Computed values

At the r²SCAN level, Br6NbTl2 in C2/m shows an E_form of -1.15 eV/atom.

According to DFT-LDA, Al3CoNi3Pt in Amm2 (remark: doubtful: it includes the strain energy of another functional's geometry) has an E_form of -0.57 eV/atom.

According to r²SCAN, CaSe4V2 in C2/m has an E_form of -1.34 eV/atom.

According to r²SCAN, FeInZr2 in P4/mmm (remark: doubtful: it relaxed to a cell whose proportions differ from the given one's by over 8%) has an E_form of -0.24 eV/atom.

According to GGA-PBEsol, B2IrPdSc in I-4m2 has an E_form of -0.61 eV/atom.

According to GGA-PBEsol, copper selenophosphate in I-42m has an E_form of -0.14 eV/atom.

According to GGA-PBEsol, USb in P63/mmc (started as NiAs type) has an E_form of 0.10 eV/atom. As measured, USb (Fm-3m) has a formation enthalpy of -138.5 kJ/mol (298.15 K, direct reaction calorimetry).

According to r²SCAN, AuCu2GeTe4 in Aem2 has an E_form of -0.11 eV/atom.

At the HSE level, GaGe2Ni8 in Immm shows an E_form of -0.25 eV/atom.

According to r2SCAN+D3(BJ), carbon diselenide in R-3c has an E_form of 0.67 eV/atom.

According to r²SCAN, CoOP in P213 has an E_form of -1.09 eV/atom.

According to rVV10, Cu3NiPt2 in C2/m (remark: doubtful: it includes the strain energy of another functional's geometry) has an E_form of -0.08 eV/atom.

At the DFT-LDA level, Cl2GeY2 in R-3m shows an E_form of -1.83 eV/atom.

According to HSE, Cd3Be2Se4Te in R3m has an E_form of -0.61 eV/atom.

At the DFT-LDA level, BaCo3Cu2 in P6/mmm shows an E_form of 0.29 eV/atom.

According to rVV10, LaNbO6Sr2 in C2/m (remark: doubtful: it includes the strain energy of another functional's geometry) has an E_form of -3.19 eV/atom.